Compound; Case; Method; Remark; Result
hydroxylated monoclinic HfO2(-111), with 2.3 terminal OH, 2.3 bridging OH and 2.3 H2O per nm²; "In atom (in C2H6In; bonded to 2 C, and to 2 O of the surface) of the adsorbed product of the step O-H* + InMe3 → O-InMe2* + CH4, coverage 0.76 per nm²"; PBEsol ΔSCF on r²SCAN+rVV10 geometries; "its lab check passed, but had no case like this; its calibration, in a metal, may not carry over; the product may have lower forms"; binding energy Eb of the indium 3d5/2 level with respect to the vacuum level of the surface without adsorbates (calibrated to one measured line) 449.38 eV
decomposition of surface-bound Al(CH2CHCH2)I2 to surface-bound AlI2 and CH2CHCH2 on aluminum-terminated NiAl(100); -; optB88-vdW//rev-vdW-DF2; "this method puts whole depositions too far uphill; an adsorbate has partly split"; surface reaction energy ΔE, each adsorbate in its own cell -0.31 eV